crystal; method; remark; energy barrier measured from the isolated adsorbed reactants [eV]
the reaction Ir(EtCp)(CO)2* + O* → Ir(cyclo[C(CHCH3)CHCHCHCH])(CO)2* + OH* on Ir(111); r²SCAN+rVV10//rev-vdW-DF2; the same calculation in rev-vdW-DF2 missed its lab check; 1.17
c-[CH(O)CHCHCHCH]* + O* → c-[CCHCH(O)CHCH]* + OH* on Mo(321); RPBE//rev-vdW-DF2; -; 1.56
c-[C(CHCH2)CH(O)CHCHCHCH]* + O* → c-[C(CHCH)CH(O)CHCHCHCH]* + OH* on Ru(10-15); rev-vdW-DF2; this method missed its lab check; 1.65
IrCl(CO)3(ad) + H(ad) → Ir(CO)3(ad) + HCl(ad) on IrSi(011) (Si termination, b < a < c); optB88-vdW//rev-vdW-DF2; "the same calculation in rev-vdW-DF2 missed its lab check; the barrier may be too low, as DFT didn't follow the whole path; a much lower path may exist"; 1.33
the reaction CH3CH2OH* + F* → CH3CH2O* + HF* on Rh(111); r²SCAN+rVV10//rev-vdW-DF2; "the same calculation in rev-vdW-DF2 missed its lab check; a lower minimum lies just before the saddle; the slab's lower magnetic state isn't used"; 0.18
reaction TiCl* + H* → Ti* + HCl* on Al-terminated γ-TiAl(110); optB88-vdW//rev-vdW-DF2; "the same calculation in rev-vdW-DF2 missed its lab check; the top lies below the separated reactants or products"; 2.56
Ta(CH3)3Cl* + AlH3Cl* → TaH(CH3)3Cl* + AlH2Cl* on Al3Ta(110) (Al termination); optB88-vdW//rev-vdW-DF2; the same calculation in rev-vdW-DF2 missed its lab check; 0.54
reaction CH3CH* + O* → CH2CH* + OH* on the Co(0001) surface; optB88-vdW//rev-vdW-DF2; the same calculation in rev-vdW-DF2 missed its lab check; 1.28
the reaction MoF6* + Si* → MoF5* + SiF* on Si-terminated hexagonal MoSi2(10-11); RPBE//rev-vdW-DF2; "the surface itself rearranges; a lower path, on which other bonds change too, may exist; only an estimate, as no saddle converged; further bonds break past the saddle"; 1.17